First-principles data

| crystal | symmetry | system | theory | result | expt. |
|---|---|---|---|---|---|
| trigonal Mg5CaN4 | P-3m1 | - | the RPA on the volume (on PBEsol's orbitals) | volume in the random-phase approximation 12.33 Å^3/atom | - |
| tetragonal Ni2Ca5B3N5 | P4mm | - | GGA-PBE | total magnetic moment per atom 0.00 μB per atom | - |
| cubic Al2CuFe | Fm-3m | non-spin-polarized | r²SCAN | mean atomic volume 12.1 Å^3/atom | - |
| RhSbO4 | P-421m | - | the RPA on formation and cohesion (on PBEsol's orbitals) | RPA energy of formation ΔE_f -1.21 eV atom⁻¹; RPA cohesive energy 4.16 eV atom⁻¹ | - |
| monoclinic ZrTeBr6 | C2 | - | optB86b-vdW | mean atomic volume 34.7 Å^3/atom | - |
| monoclinic NbZrSr2O6 | P21/c | - | r²SCAN | mean atomic volume 13.5 Å^3/atom | - |
| monoclinic Fe3O5B | P2/m | - | r²SCAN | ρ_calc 4.85 g cm⁻³; formation energy with respect to competing phases 13 meV/atom; energy of cohesion 5.64 eV atom⁻¹; N(E_F) 0.27 per eV per atom | Fe3O5B (paigeite, Pbam): density 4.7 g/cm³ |
| RbNiF3 | P63/mmc | - | r2SCAN+U | ΔE_f -2.60 eV atom⁻¹ | - |